compound  space group  experimental value  theory  result
LiICl2  R-3m  -  HSE06  theoretical direct band gap 1.78 eV
CdAlSbSe  Pmn21  -  HSE06  theoretical direct band gap 1.48 eV
triclinic Ca5(AsO4)3F apatite  -  -  HSE06  theoretical direct band gap 6.26 eV
Ac2Hf3O9  P-3c1  -  HSE06  theoretical direct band gap 5.59 eV; theoretical electronic band gap E_g with SOC included 5.53 eV
Na3AlP2  Ibam  density = 1.94 g/cm³ (orthorhombic, calculated from X-ray cell)  HSE06+D3  theoretical direct band gap 2.57 eV; ρ_calc 2.14 g/cc; signed distance to the hull of all other phases (positive above) -39 meV atom⁻¹
VO2F  Pna21  -  HSE06  theoretical direct band gap 3.52 eV
Rb2CrSe2  Ibam  -  HSE06  theoretical direct band gap 2.15 eV
Ba3Nb6Si4O26  P-62m  -  HSE06  theoretical direct band gap 3.87 eV
SrSb2O2(CO3)2  Ccc2  -  PBEsol  theoretical direct band gap 2.85 eV; theoretical electronic band gap E_g with SOC included 2.74 eV
RbCdVSe4  I-4  -  HSE06  theoretical direct band gap 2.05 eV
KSeO2F  P21/m  -  HSE06  theoretical direct band gap 4.80 eV
SrMgSn2O6  P-31m  -  HSE06  theoretical direct band gap 5.11 eV; ρ_calc 5.03 g/cc
CsSnI3  Cmmm  -  HSE06  theoretical direct band gap 1.68 eV
SbCl4F  I-4  -  HSE06  theoretical direct band gap 2.83 eV
Rb3PdAuO4  Cmcm  -  HSE06  theoretical direct band gap 3.36 eV
KSnBr3  R3c  -  HSE06  theoretical direct band gap 2.69 eV
KAgO2  Cmcm  -  r²SCAN  theoretical direct band gap 1.75 eV
Ba2BeP2  Ibam  -  HSE06  theoretical direct band gap 1.17 eV
Cu2ZnZrTe4  P-42m  -  HSE06  theoretical direct band gap 2.32 eV
CsLiHfSe3  Cmcm  -  HSE06  theoretical direct band gap 1.94 eV
BeP2O4F4  I-42d  -  r²SCAN  theoretical direct band gap 6.86 eV
malayaite (CaSnSiO5)  -  -  HSE06  theoretical direct band gap 5.43 eV
Na2BeI4  Fddd  -  HSE06  theoretical direct band gap 4.59 eV; theoretical electronic band gap E_g with SOC included 4.32 eV
LiMgBS3  P6322  -  HSE06  theoretical direct band gap 2.38 eV